| crystal | space group | system | functional | remark | result |
|---|---|---|---|---|---|
| metal-insulator-metal stack of monoclinic (010) ZrO2 with (001) TiN electrodes | - | Cl on O's site (2.3 Å into the monoclinic ZrO2(010) from the electrode's outer plane; nearest its centre are Cl at 0.0 Å, Zr at 2.5 Å and Ti at 2.5 Å) in a stack | PBEsol on r²SCAN geometries | atoms' shifts narrowly missed their lab check; one small model of the interface; the stack has a lower, rebuilt form; includes a wider rearrangement of the stack; the stack's own moments are left out | defect-induced Zr 3d core-level binding-energy shift without final-state effects, for an individual atom 2.5 Å from the defect centre 0.23 eV; defect-induced Ti 2p core-level binding-energy shift without final-state effects, for an individual atom 2.5 Å from the defect centre -0.19 eV; defect-induced Zr 3d core-level binding-energy shift without final-state effects, for an individual atom 2.6 Å from the defect centre 0.65 eV; defect-induced O 1s core-level binding-energy shift without final-state effects, for an individual atom 2.8 Å from the defect centre 0.46 eV; initial-state O 1s BE shift due to the defect for the atom with the lower of 2 distinct values 2.9 Å from its center 0.07 eV; initial-state O 1s core-level shift (CLS) in binding energy due to the defect for a single atom at 2.9 Å from its centre (higher in value of 2 inequivalent sites there) 0.22 eV |
| slab of Ge(111) whose top-layer atoms are each capped with one H | - | etch step (*Ge)SiH(OH)2 + HCl(g) → *GeH + SiHCl(OH)2(g) (HCl breaking the last Si-Ge back bond), A_cell = 1.25 nm² | transition-state theory on HSE06-D3(BJ)//r²SCAN+rVV10 with a CCSD(T) cluster correction | r2SCAN+rVV10 missed its lab check on barriers | log10 of the reaction rate per free site in s⁻¹ from the gas phase at 1 Torr and 25 °C -17.9; log10 of the reaction rate per free site in s⁻¹ from the gas phase at 1 Torr and 250 °C -9.4; log10 of the reaction rate per free site in s⁻¹ from the gas phase at 1 Torr and 600 °C -4.7; log₁₀[k(25 °C)/s⁻¹] for reaction from the adsorbed complex -12.2; log₁₀[k(250 °C)/s⁻¹] for reaction from the adsorbed complex -1.9; log₁₀[k(600 °C)/s⁻¹] for reaction from the adsorbed complex 3.6 |
| gaseous Pt(C2Me2)(CO)2 | - | name: (2-butyne)dicarbonylplatinum | G0W0@ωB97X-D3(BJ)//ωB97X-D3(BJ) | not checked against measurements | vertical ionization energy from occupied level 7 (counted from the HOMO, degenerate levels as one) 14.5 eV; vertical ionization energy from occupied level 8 (counted from the HOMO, degenerate levels as one) 14.8 eV; vertical ionization energy from occupied level 9 (counted from the HOMO, degenerate levels as one) 14.9 eV; vertical ionization energy from occupied level 10 (counted from the HOMO, degenerate levels as one) 14.9 eV; vertical ionization energy from occupied level 11 (counted from the HOMO, degenerate levels as one) 15.9 eV; vertical ionization energy from occupied level 12 (counted from the HOMO, degenerate levels as one) 16.0 eV |
| bare tetragonal SrTiO3(001), SrO-ended, after 7.4 O per nm² were each replaced by 2 F | - | 1.21 nm² slab cell | r²SCAN+rVV10 | a rebuilt layer, which a real surface needn't reach | vacuum level shift relative to the unmodified surface, referenced to the electrostatic potential deep in the slab 2.87 eV |
| Ru(tmm)(CO)3 adsorbed on Ru(10-15) precovered with 2.4 tmm per nm² | - | 1.69 nm² cell, tmm: trimethylenemethane | optB88-vdW//rev-vdW-DF2 | the same calculation in rev-vdW-DF2 missed its lab check on clean surfaces; a ligand is bound by another atom than usual; it may split as it lands | adsorption energy relative to that on the clean surface (positive = destabilized) 1.64 eV |
| anatase (TiO2) | - | Cu replacing Ti (Cu_Ti), total magnetic moment 5 μB for q = +2 and 4 μB for q = +1 | r²SCAN | the same atoms are lower as another defect; from an extrapolated curve; such barriers missed their lab check, and real ones can be far lower | ΔEb for electron capture, q = +2 (classical, from potential energy curves along the configuration coordinate) 1.01 eV; Marcus activation energy for electron capture by the defect in charge state +2 0.99 eV |
| clean Pt(111) | - | ordered monolayer of the alcohol C12H26O (R-OH → RO* + ½ H2, R = dodecyl), areal density 3.75 nm⁻², 1-molecule supercell | rev-vdW-DF2 | - | gauche defect count of the molecular tails 0 per cell; average number of bonds anchoring the adsorbate to the surface 1 per molecule; adsorbate oxygen to surface platinum bond length 2.00 angstrom |
| reaction [WO(OH)3(H2O)2] + C4H6O6 ⇌ [WO(C4H4O6)(OH)(H2O)] + 3 H2O in aqueous solution | - | ligand, in any protonation state: L-tartrate | LC-ωPBE-D3(BJ)/SMD//B3LYP-D4 with no outer waters | not checked against measurements, and ωB97M-V/SMD's mean absolute error on binding constants is 9.3 log units | log K at 25 °C 6.8 |
| α-Al2O3 | R-3c | interstitial Ag, charge 0, spin 1/2, about C3 symmetry, nucleus: O with 4 Al at 1.86 to 1.99 Å, 3.39 Å from the atom with the most spin, mean of 3 alike | HSE06 | this charge is never the stable one | ¹⁷O A-tensor eigenvalue of smallest magnitude -6.60 MHz; oxygen-17 hyperfine interaction tensor eigenvalue with the middle absolute value -6.62 MHz; ¹⁷O principal hyperfine coupling constant (largest in magnitude) -8.43 MHz; core-polarization contribution to the ¹⁷O isotropic hyperfine coupling constant 0.10 MHz |
| amorphous HfO2 film on a monolayer of MoS2 | - | Hf atom (bonded to 6 O at 2.07 to 2.21 Å; 2.1 Å from the defect's centre; 5.3 Å into the amorphous HfO2 from the interface) at an O vacancy (charge 0; 5.1 Å into the amorphous HfO2 from the interface) in a stack | PBEsol ΔSCF on HSE06+D3(BJ) geometries | atoms' shifts narrowly missed their lab check; one small model of the interface; the frozen core made Hf's shifts 21% too large in test molecules | Hf 4f core-level shift relative to the same atom in the defect-free structure -0.59 eV; Hf 4f chemical shift due to initial-state effects, relative to the same atom in the defect-free system -0.20 eV; final-state (screening) contribution to the Hf 4f binding energy shift relative to the same atom in the defect-free structure -0.39 eV |
| bixbyite In2O3 exposing an adsorbate-free (111) plane | - | surface O atom (bonded to 3 In, and to Ti of the adsorbate; 0.5 Å below the adsorbate-free surface's top heavy atom; O-In 2.13 to 2.22 Å, O-adsorbate Ti 2.46 Å) beside reacted TiCl4 (split into Cl3Ti (on In and O) and Cl (on In)), surface coverage 0.56 nm⁻² | HSE06 ΔSCF on r²SCAN+rVV10 geometries | its lab check passed, but had no case like this; other products may be lower | O 1s binding energy (referenced to the vacuum level of the adsorbate-free surface, calibrated to one measured line) 534.94 eV; O 1s BE shift from the substrate signal 0.04 eV |
| intergranular copper diffusion along the Σ3(111)[1-10] symmetrical tilt boundary in fcc iridium | - | - | RPBE | the same calculation in r2SCAN missed its lab check | migration energy of the substitutional copper–iridium vacancy complex along [1-10] 1.93 eV; migration energy of the substitutional copper–iridium vacancy complex along [11-2] 1.93 eV |
| TaN | No. 189 | vacancy-mediated migration of Re, occupying the Ta lattice site, associated with a missing Ta atom | r²SCAN | - | q_Bader(Re) at the transition state 0.21 e; magnetic moment of Re at the transition state 0 μB; transition-state relaxation volume -1.7 Å³; shortest Re–N separation in the transition-state geometry 1.98 angstrom; shortest Re–Ta separation in the transition-state geometry 2.54 angstrom |
| Sr-substituted polar orthorhombic ZrO2 with Sr on 6.25% of cation sites and 3.12% of the O sites vacant to compensate it | - | Zr30Sr2O62 SQS supercell, one configuration, matched to the polar phase's (111) plane at -2% biaxial strain, own lowest-energy orientation | PBEsol | not checked against measurements | computed band-gap energy (counting any defect levels) 3.6 eV |
| binding of NO3⁻ to [Ag(NO3)(H2O)3] in water to give [Ag(NO3)2(H2O)2]⁻ and H2O | - | ligand, in any protonation state: nitrate | PBE0-D3(BJ)/SMD//B3LYP-D4 with no outer waters | the same calculation in ωB97M-V/SMD missed its lab check; the method's mean absolute error on like measurements is 10.0 log units | log10 K_assoc at T = 25 °C -0.7 |
| bare GaN(10-10) | - | ordered monolayer of the thiol C11H24OS (R-SH → RS* + H*, R = 11-hydroxyundecyl, H* on a surface anion), 2.43 molecules per nm², 2 per cell | optB88-vdW on rev-vdW-DF2 geometries | this kind of calculation missed its lab check; such changes were mostly too negative | coating-induced vacuum level shift without band bending -0.15 eV |
| perovskite BaTiO3 with 1 Ba replaced by Sr and 1 Ti by Zr in a supercell of 8 formula units | - | unstressed R3m structure, one quasi-random configuration, a ≤ b ≤ c in pseudocubic notation | LDA | not checked against measurements | unit cell parameter a 3.968 angstrom; unit cell parameter b 3.968 angstrom; c-axis lattice constant 3.968 angstrom; volume per f.u. 62.47 Å³; mean angle subtended at a shared anion by adjacent octahedral cations 173.9 deg; maximum lattice angle deviation from 90° 0.1 deg |
| the gas-phase insertion VCl4 + SiCl2 → V(SiCl3)Cl3 | - | - | ωB97M-V on a saddle from the learned potential OrbMol-v2 | not checked against measurements; DFT didn't confirm this saddle | electronic energy of the doublet transition state relative to the separated reactants -9.4 kJ/mol |
| CaF2 | No. 225 | Bi replacing Ca (Bi_Ca), chemical potentials referenced to the elemental phases | rev-vdW-DF2 with HSE06 band edges | not checked against measurements | defect formation energy at mid-gap 5.50 eV; stable charge state q at midgap EF 1 e |
| Ge4SeS3 | No. 2 | Pd at an interstitial site (Pd_i), ordered phase of the alloy | G0W0@r²SCAN + r²SCAN+rVV10 relaxation energies | a lower state may be missing; less sure for a partly filled d or f shell; a charge may not be stable; not converged with the cell's size; not checked against measurements | (2+/1+) thermodynamic transition level above the valence band edge 0.30 eV; (1+/0) thermodynamic transition level above the valence band edge 0.34 eV |
| MoSSe bilayer sliding from AbA BcB to AbA CaC stacking, lower layer Se-Mo-S and upper layer S-Mo-Se from the bottom | - | -4% equibiaxial strain, bottom-up stacking notation, uppercase anions | r²SCAN+rVV10 | not checked against measurements | line energy of a shear domain wall in the Frenkel-Kontorova model 1.001 eV/nm; tensile domain wall energy (Frenkel-Kontorova model) 1.602 eV/nm; domain wall (DW) width (tensile type, Frenkel-Kontorova estimate) 7.40 nm |
| decomposition of adsorbed SiHCl3 to adsorbed SiHCl2 and adsorbed Cl on silicon-terminated tetragonal WSi2(112) with 8.0 preadsorbed chlorine atoms per square nanometer | - | slab cell with a surface area of 1.24 nm² | harmonic transition-state theory on RPBE//rev-vdW-DF2 | the layer has a lower arrangement that the search missed; the surface itself rearranges; counts from the reactant's rearranged layer; the top may be too high, as its layer is in a higher form than the reactant's; may include a further rebuilding of the surface | base-10 logarithm of the reaction probability per incident gas molecule at 300 °C, if not blocked by the layer -48.9 |
| gaseous CHFCl | - | name: chlorofluoromethyl radical | G0W0@ωB97X-D3(BJ)//ωB97X-D3(BJ) | not checked against measurements | vertical ionization energy from occupied level 7 (counted from the HOMO, degenerate levels as one) 17.6 eV; vertical ionization energy from occupied level 8 (counted from the HOMO, degenerate levels as one) 17.7 eV; vertical ionization energy from occupied level 9 (counted from the HOMO, degenerate levels as one) 18.8 eV; vertical ionization energy from occupied level 10 (counted from the HOMO, degenerate levels as one) 21.9 eV; vertical ionization energy from occupied level 11 (counted from the HOMO, degenerate levels as one) 22.5 eV; vertical ionization energy from occupied level 12 (counted from the HOMO, degenerate levels as one) 27.3 eV |
| reconstructed bare monoclinic HfO2(001) with O then replaced by 2 Cl at 5.7 per nm² | - | recoil ejection of HfCl2 from the surface, outward-normal kick to the whole HfCl2 group, 1 Hf-O and 2 Hf-Cl bonds to the surface, Hf 1.98 Å below the highest atom, 1.06 nm² cell, 0 K | r²SCAN | - | Hf–O bond length to the surface before the recoil 2.01 angstrom; average Hf-Cl bond length to the surface before the kick 2.49 angstrom; mean Hf–Cl bond distance within the group prior to the kick 2.30 angstrom; group Bader charge q_Bader before recoil 1.27 e; q(Hf) of the kicked atom (Bader partitioning, before recoil) 2.40 e; avg. Bader charge (bonded Cl neighbors, pre-kick) -0.64 e |
| α-cristobalite SiO2(101) with 4.9 single silanols per nm² | - | etch step (*O)3SiF + HCl(g) + H2O(g) → (*O)2SiClF + *OH + H2O(g) (HCl breaking the Si-O back bond, with H2O as the proton's relay), 1.63 nm² cell | r²SCAN+rVV10 | this method missed its lab check on barriers; a higher saddle may lie on the way; a proton is already shared or passed in the adsorbed state | E(TS) − E(adsorbed reactants) 1.87 eV |
| InAl3As4 | No. 215 | Mg replacing Al (Mg_Al), ordered phase of the alloy | DD-RSH-CAM | this method missed its lab check | highest thermodynamically stable charge state 0.00 e; lowest stable charge state q -1 e |
| RuAl | No. 221 | Cr replacing Ru (Cr_Ru) | PBEsol on r²SCAN geometries | not checked against measurements | heat of solution of chromium (references: bulk Cr and bulk Ru) 1.12 eV |
| CuAl2 | No. 140 | randomly placed Co atoms on Cu sites, 2.9 defects per 100 lattice sites, i.e. 9% of the Cu sublattice | PBEsol | - | Fermi-level DOS per atom 0.37 states/(eV atom) |
| 4H-SiC | - | Sc replacing Si next to vanadium replacing Si, kk configuration on Si sites, total magnetic moment 1 μ_B for q = +1 and 0 μ_B for q = 0, metastable configuration for q = 0 | HSE06 | - | (1+/0) thermodynamic transition level above the valence band edge 0.09 eV; (1+/0) thermodynamic transition level below the conduction band edge 3.05 eV |
| Al8SbAs7 | No. 216 | Sn replacing Sb (Sn_Sb), ordered structure, atoms exchanged with the bulk elements | rev-vdW-DF2 with HSE06 band edges | not checked against measurements | defect formation energy at mid-gap 1.54 eV; stable charge state q at midgap EF -1 e |
| Si-terminated HfSi(210) (lattice constants b < c < a) with adsorbed Si2H6 | - | - | rev-vdW-DF2 | an adsorbate has partly split | vibrational zero-point energy change accompanying adsorption 0.04 eV; Bader net charge Q_ads -0.88 e; Δφ on adsorption at 1.07 nm² per adsorbate 0.40 eV |
| [Sc(H3SiO4)(H2O)5]²⁺(aq) ⇌ [Sc(H3SiO4)(OH)(H2O)4]⁺(aq) + H⁺(aq) | - | ligand, in any protonation state: silicate | LC-ωPBE-D3(BJ)/SMD//B3LYP-D4 with no outer waters and a literature proton hydration energy | the same calculation in ωB97M-V/SMD missed its lab check; the method's mean absolute error on like measurements is 4.1 log units; a structure keeps a stray imaginary mode | pK_a at 25 °C 4.9 |